Task: estimate the PBEsol, harmonic result for Cu2Pr2Ba [Cmmm] (element: Ba).
Answer: one-dimensional root mean square displacement of barium atoms at 298 K (PBEsol) 0.172 angstrom